DFT results

- tetragonal AlB$_2$As$_3$ (I-4m2, tetragonal), (100) surface plane, 7.1 Å film: TASK work function Φ 4.50 eV
- tetragonal silicon(IV) sulfide, Re incorporated on the Si sublattice, 1 in 8: LAK total magnetic moment per cell 1 Bohr magnetons, largest atomic spin magnetic moment 0.751 Bohr magnetons, median of the optical transition energies 6.674 eV
- triclinic Pb$_3$SSe$_2$ (P-1, triclinic), As incorporated on the Se sublattice (site 1 of 2), 1 in 8: r²SCAN (remark: doubtful) substitution energy 1.64 eV
- SrSbAsO6 (P312), (11-20) surface, 7.7 Å film: PBEsol+D3(BJ) calculated energy band gap 2.37 eV
- monoclinic TiSn$_3$S$_6$Se$_2$ (C2, monoclinic), neutral S monovacancy (site 1 of 3), 24-atom cell, from the pure elements: r²SCAN+rVV10 defect formation energy 1.53 eV
- MgRuFeP2 (I-4m2), neutral Ru vacancy, 25-atom cell: GGA-PBEsol mean density of states in a window of roughly ±0.4 eV centred on E$_F$ 0.575 states/eV per atom
- V5Pd7 (C2/m), (100) surface, 4.1 Å film: HSE calculated energy band gap 0.00 eV
- orthorhombic Pd$_3$Sb$_2$ (Ibam, orthorhombic), (010) surface plane, 10.9 Å film: HSEsol calculated energy band gap 0.00 eV
- InBNP (Cm), (010) surface, 7.5 Å film: r²SCAN+D3(BJ) (remark: doubtful: the cells may differ in a second way, such as a distortion that only some of them made, so their differences needn't come from the stated change) surface energy σ -0.09 J m-2
- tetragonal Li$_2$MgGeS$_4$ (I-4, tetragonal), neutral S on the Ge site, 32-atom cell: TASK calculated widest band gap in the vicinity of the Fermi level 1.307 eV, calculated energy gap between occupied and unoccupied states 1.307 eV
- orthorhombic ZnSnSiO$_5$ (Amm2, orthorhombic): HSE calculated widest band gap in the vicinity of the Fermi level 3.284 eV, calculated energy gap between occupied and unoccupied states 3.284 eV
- trigonal MgCd$_2$Se$_3$ (P-3m1, trigonal), (10-10) surface plane, 6.8 Å film: HSE E$_{vac}$ − E$_{VBM}$ 5.10 eV